DFT results

trigonal In₂SSnTe₂ (P3m1, trigonal) was studied in HSE, where its K0 equals 31 GPa.
Within GGA-PBEsol, CaMgH2N2 (Pnnm) is found to have a K0 of 95 GPa.
tetragonal Ba₂Ca₄GeSi₃Sr₂ (I4mm, tetragonal) was studied in PET-OMAD-S (machine-learned potential), where its K0 equals 31 GPa.
Within GFN1-xTB (tight binding), monoclinic GeSi₄Sn₃ (P2, monoclinic) is found to have a K0 of 69 GPa.
ZrNbV4 (F-43m) was studied in PET-OMAD-S (machine-learned potential), where its K0 equals 147 GPa.
hexagonal C₂GaNiW₄ (P-6m2, hexagonal) was studied in HSE, where its K0 equals 256 GPa.
Within GGA-PBEsol, tetragonal CGa₂O (I-42d, tetragonal) is found to have a K0 of 151 GPa.
tetragonal Mo₅Ta₃ (P4mm, tetragonal) was studied in EAM (force field), where its K0 equals 230 GPa.